Simulation summary

formula, symmetry, case, functional, remark, result
Ge1 Ir1 Pt1 Si1, No. 31, -, BEEF-vdW, -, DOS within ~0.2 eV of EF 0.162 states/eV per atom
Hf1 O6 Pb1 Sc2, No. 146, -, r2SCAN+rVV10, -, computed band gap Eg 3.54 eV
Ag2 Cd1 Hf1 Se2 Te2, No. 42, -, PBEsol, -, reciprocal of the direction-averaged inverse hole effective mass 0.572 m_e
Ag4 Cs1 K1 Rb2 S4, No. 12, -1% isotropic strain within the (100) plane, TASK, -, computed band gap Eg 1.65 eV
Y3SeS2F3, R32, -, r2SCAN, -, formation energy -3.27 eV/atom
C1 Sc1 Y1, No. 10, uniaxial strain ε = +1.6% along [010], SCAN, -, DOS within ~0.2 eV of EF 0.772 states/eV per atom
Li3CuCl4, R3m, -, r2SCAN, -, reciprocal of the direction-averaged inverse hole effective mass 1.713 m_e
Au5 Pt1, No. 65, -, rMS-RPBEl, -, computed band gap Eg 0.00 eV
Hf1 N6 V1 Zr4, No. 156, -, TPSS, not the ground state; doubtful, DOS within ~0.4 eV of EF 0.455 states/eV per atom
MgIn2SeS2Te, P1, on the lattice of MgGa2SeS2Te, r2SCAN, -, static relative permittivity 9.3
C1 Ti4, No. 141, -, HSE06, without LO-TO splitting, highest Γ-point phonon frequency 579 cm-1
Hg6 S5 Se1, No. 1, -, rVV10, -, computed band gap Eg 0.99 eV
Ga1 La1 N1 Y2, No. 123, -, PBEsol, -, ab-plane ρ × λ 22.57 10⁻¹⁶ Ω m²; c-axis resistivity scaling figure of merit (ρ0λ) 21.13 10⁻¹⁶ Ω m²; Poisson's ratio (Voigt–Reuss–Hill average) 0.229; isotropic aggregate VP 5.209 km/s; isotropic aggregate VS 3.088 km/s; elastic Debye temperature θD 362.0 K
H1 Na2 P1 S4, No. 1, -, PET-MAD-S 1.6 (machine-learned potential), -, formation energy -0.79 eV/atom
In1 O8 Sc3 Sr2, No. 8, +2.25% isotropic strain within the (100) plane, r2SCAN+SOC, -, E_strain 10.61 meV/atom; average in-plane stress (tensile positive) 5.741 GPa
Ca2 Cl3 F1, No. 31, -, HSE06+BSE, -, ground-state direct-exciton binding energy 0.994 eV; index of refraction n at a wavelength of 589 nm accounting for electron-hole attraction 1.839